| Formula | Case | Method | Remark | Result |
|---|---|---|---|---|
| clean (110) surface of RuAl | Ru atom (bonded to 10 C) of intact adsorbed RuCp2, coverage 1.00 per nm² | PBEsol ΔSCF on r2SCAN+rVV10 geometries | not checked against measurements; at best metastable, as a reacted form is lower; a charge-transfer final state, so the main line may lie higher; less sure for a transition metal in a compound | core-level Ru 3d5/2 binding-energy shift (relative to Ru bonded to 10 C in gaseous RuCp2, after adding the adsorbate-free surface's work function) -0.58 eV |
| (0001) face of beta-Si3N4 bearing 6.0 NH2 and 6.0 NH species per square nanometre | Ru atom (in C8H10O2Ru; bonded to 6 C, and to N of the surface) of the adsorbed product of the step Ru(dmbd)(CO)3 → Ru(dmbd)(CO)2* + CO (dmbd = 2,3-dimethylbutadiene), coverage 0.67 per nm² | HSE06 ΔSCF on r2SCAN+rVV10 geometries | not checked against measurements; the product may have lower forms; less sure for a transition metal in a compound | core-level Ru 3d5/2 binding-energy shift (relative to Ru bonded to 7 C in gaseous Ru(dmbd)(CO)3) -2.36 eV |
| clean Mo(110) | Ru atom (bonded to 7 C, and to Mo of the surface) of intact adsorbed tricarbonyl(1,3-cyclohexadiene)ruthenium, coverage 0.89 per nm² | RPBE ΔSCF on r2SCAN+rVV10 geometries | not checked against measurements; less sure for a transition metal in a compound | core-level Ru 3d5/2 binding-energy shift (relative to Ru bonded to 7 C in gaseous Ru(chd)(CO)3, after adding the adsorbate-free surface's work function) -2.12 eV |
| clean Ru(0001) | Ru atom (bonded to 10 C) of intact adsorbed Ru(EtCp)2, coverage 0.99 per nm² | r2SCAN ΔSCF on r2SCAN+rVV10 geometries | not checked against measurements; at best metastable, as a reacted form is lower; a charge-transfer final state, so the main line may lie higher; less sure for a transition metal in a compound | core-level Ru 3d5/2 binding-energy shift (relative to Ru bonded to 10 C in gaseous Ru(EtCp)2, after adding the adsorbate-free surface's work function) -0.01 eV; final-state (screening) part of the Ru 3d5/2 shift (relative to Ru bonded to 10 C in gaseous Ru(EtCp)2, after adding the adsorbate-free surface's work function) -2.17 eV |
| Si(100)-2×1 surface saturated with H–Si–Si–OH dimers, all oriented the same way within a row | Ru atom (in O3Ru; bonded to 3 O, and to Si of the surface) of reacted RuO4 (split into O2Ru (on Si) and 2 × O (on Si)), coverage 0.85 per nm² | PBEsol ΔSCF on r2SCAN+rVV10 geometries | not checked against measurements; other products may be lower; less sure, as electrons probably drifted into a level that the hole pulls down; less sure for a transition metal in a compound | Ru 3d5/2 binding energy shift relative to Ru bonded to 4 O in gas-phase RuO4 -11.20 eV |